Computed values

We ran DFT (r2SCAN) on diffusive transport of silicon in the bulk of iridium (remark: this method missed its lab check) and found that its migration energy of the Si–vacancy pair on Ir sites is 1.70 eV.